Computed values

The (101) surface of Hf4FeSi (P4/mcc) (8.2 Å film) was studied in mBEEF (remark: doubtful: it includes the strain energy of another functional's geometry), where its surface energy equals 2.0 J/m2.
La3 P2 S1(11-20) (P-3m1) (film thickness 4.2 Å) was studied in MACE-MPA-0 (machine-learned potential), where its surface energy equals 1.0 J/m2.
Within HSE06, Al4 As1 P1 Sb2(11-20) (P3m1) (film thickness 6.2 Å) is found to have a surface energy of 0.6 J/m2.
Cu2 Rh1(0001) (P-3m1) (film thickness 18.8 Å) was studied in SevenNet-l3i5 (machine-learned potential), where its surface energy equals 1.3 J/m2.
Au2 Ga1 La1 Sn1(100) (P4/nmm) (film thickness 6.8 Å) was studied in HISS+SOC (remark: doubtful: it includes the strain energy of another functional's geometry), where its surface energy equals 1.1 J/m2.
Bi1 Ca1 Cl1 O2(010) (P2_1/m) (film thickness 8.2 Å) was studied in vdW-DF3-opt1 (remark: doubtful: it includes the strain energy of another functional's geometry), where its surface energy equals 0.7 J/m2.
Within LDA, the (10-11) surface of BaSi2 (P6/mmm) (8.7 Å film) (remark: doubtful: it includes the strain energy of another functional's geometry) is found to have a surface energy of 0.6 J/m2.
The (110) surface of CdZnS2 (I-42d) (6.0 Å film) was studied in vdW-DF-cx (remark: doubtful: it includes the strain energy of another functional's geometry), where its surface energy equals 0.7 J/m2.
Within PBEsol, Pd3 Pt4 Ru1(100) (I4/mmm) (film thickness 7.7 Å) is found to have a surface energy of 2.3 J/m2.
Within SevenNet-0+D3(BJ) (machine-learned potential), Cd2 O1 Se1(110) (I-42d) (film thickness 3.9 Å) is found to have a surface energy of 0.5 J/m2.
The (101) surface of CaTaGe (P4/nmm) (14.3 Å film) was studied in HSE06 (remark: doubtful: it includes the strain energy of another functional's geometry), where its surface energy equals 1.7 J/m2.
Within N12-SX, Po(10-10) (R-3m) (film thickness 9.6 Å) (remark: doubtful: it includes the strain energy of another functional's geometry) is found to have a surface energy of 0.3 J/m2.
Within MS-B86bl, Co3 Fe1 Ge1(001) (Cmcm) (film thickness 4.0 Å) (remark: doubtful: it includes the strain energy of another functional's geometry) is found to have a surface energy of 2.0 J/m2.
Within r2SCAN, Ge1 La2 Rh3(10-10) (P6_3/mmc) (film thickness 9.7 Å) is found to have a surface energy of 1.2 J/m2.
Ag1 Ni1 Pt4(110) (P4/mmm) (film thickness 3.9 Å) was studied in PBEsol, where its surface energy equals 2.2 J/m2.
Cu1 Mn1 Zr2(110) (P4/mmm) (film thickness 4.5 Å) was studied in PET-OMat-S (machine-learned potential), where its surface energy equals 1.5 J/m2.
Within HSE06, Co1 Ta5(100) (C2/m) (film thickness 9.6 Å) (remark: doubtful: it includes the strain energy of another functional's geometry) is found to have a surface energy of 2.3 J/m2.
Au1 Cu1 Pd3(001) (C2/c) (film thickness 6.7 Å) was studied in PBEsol, where its surface energy equals 1.5 J/m2.
Within HSE06, Au2 Sc1 Y2(101) (P4/mbm) (film thickness 11.8 Å) (remark: doubtful: it includes the strain energy of another functional's geometry) is found to have a surface energy of 1.2 J/m2.
Within PBEsol, Sc4 Zr1(110) (I4/m) (film thickness 5.1 Å) is found to have a surface energy of 1.4 J/m2.
Cr1 Ti2(101) (I4/mmm) (film thickness 8.7 Å) was studied in r2SCAN+rVV10, where its surface energy equals 2.7 J/m2.
Within r2SCAN, the (100) surface of Nb6MoCr (I4/mmm) (11.3 Å film) (remark: doubtful: the cells may be in different spin or electronic states, so their differences needn't come from the stated change) is found to have a surface energy of 2.4 J/m2.
Ca1 N6 Zr5(010) (C2/m) (film thickness 9.7 Å) was studied in PBEsol, where its surface energy equals 3.3 J/m2.
Within PET-OMat-S (machine-learned potential), Al1 In1 La2 Pd4(10-10) (P-3m1) (film thickness 3.9 Å) is found to have a surface energy of 1.2 J/m2.